Computed values

crystal & space group & system & theory & remark & result \\
\hline
beta-gallium(III) oxide & C2/m, #12 & Ca incorporated on the Ga sublattice adjacent to In incorporated on the Ga sublattice, Ga site (6 × O, 1.94–2.07 Å), q = -1 & r²SCAN & such values missed their lab check, which had only other elements & mean initial-state Ga 2p binding energy shift of 2 atoms at 2.7 Å from the defect centre, relative to the pristine crystal -0.52 eV; initial-state Ga 2p ΔBE referenced to the defect-free host (1 atom, distance to defect center 4.1 Å, algebraic minimum over 2 nonequivalent sites at that distance) -0.50 eV; Ga 2p BE(defective) − BE(pristine), initial state only, single atom, higher-valued of 2 kinds of site at 4.1 Å from the defect centre -0.32 eV \\
zinc blende gallium(III) arsenide & F-43m, #216 & Te incorporated on the As sublattice adjacent to a vacant As site, charge state +2 & r²SCAN & such values missed their lab check, which had only other elements; one k-point can split like atoms by about 0.3 eV & initial-state Ga 2p BE shift vs. pristine bulk (one atom, 1.6 Å from defect center) 0.97 eV; mean initial-state Ga 2p binding energy shift of 2 atoms at 3.4 Å from the defect centre, relative to the pristine crystal 0.62 eV; mean initial-state Ga 2p binding energy shift of 2 atoms at 3.5 Å from the defect centre, relative to the pristine crystal 1.06 eV; initial-state Ga 2p BE shift vs. pristine bulk (one atom, 3.8 Å from defect center) 0.80 eV; initial-state Ga 2p BE shift vs. pristine bulk (one atom, 4.5 Å from defect center) 0.66 eV \\